Calculated properties

Formula; Case; Theory; Remark; Shift in adsorption energy vs. the clean surface (positive if weaker) [eV]
NH3 on Cp-precovered Mo(110) (1.7 Cp/nm²); 1.75 nm² cell; rev-vdW-DF2; "this method missed its lab check on clean surfaces; the clean surface's cell may differ in width"; 0.20
CH3CH2OH on Ru(0001) precovered with 1.3 ethylbenzene molecules per nm²; 1.59 nm² cell, PhEt: ethylbenzene; rev-vdW-DF2; "this method missed its lab check on clean surfaces; the clean surface's cell may differ in width"; 0.13